Calculated properties

Formula  Space group  Functional  Calculated band gap E_g [eV]
Yb2Au3In5  Cmc21, No. 36  r²SCAN  0.00